When YSc2Zn (Immm) is calculated with r2SCAN, the Vzz(Zn) is -0.17 ×10²¹ V/m², the ηQ(Zn) is 0.06, the magnitude of CQ(Zn) is 0.498 MHz and the position of the highest-frequency peak in the zinc NQR spectrum is 0.149 MHz. We ran r2SCAN+rVV10 on C₁₈H₁₄CuN₈O₈S₂ (P1̄, No. 2) and found that its Vzz(Cu) is -9.26 ×10²¹ V/m², its ηQ(Cu) is 0.39, its magnitude of CQ(Cu) is 49.3 MHz, its position of the highest-frequency peak in the copper NQR spectrum is 25.3 MHz, its Vzz(S) is 18.4 ×10²¹ V/m² and its ηQ(S) is 0.71. When potassium lead chloride (KPb₂Cl₅) (P2₁/c, No. 14) is calculated with r2SCAN+rVV10, the Vzz(K) is 1.02 ×10²¹ V/m², the ηQ(K) is 0.39, the magnitude of CQ(K) is 1.49 MHz and the position of the highest-frequency peak in the potassium NQR spectrum is 0.761 MHz. When CaMg₉Au₂ (I4₁/amd, No. 141) is calculated with r2SCAN, the Vzz(Ca) is -0.50 ×10²¹ V/m², the ηQ(Ca) is 0.00, the magnitude of CQ(Ca) is 0.492 MHz and the position of the highest-frequency peak in the calcium NQR spectrum is 0.105 MHz.